Calculated properties

crystal & symmetry & theory & E$_{f}$ [eV atom⁻¹] \\
\hline
Ra2LaBiO6 & R3 & r2SCANh & -2.4 \\
BCO$_{6}$V$_{2}$ & P2/c, no. 13 & r²SCAN & -2.2 \\
Cs2NiSb2 & Pnma & r²SCAN & -0.4 \\
F$_{4}$KNi & R$\bar{3}$, no. 148 & r2SCAN+U & -2.3 \\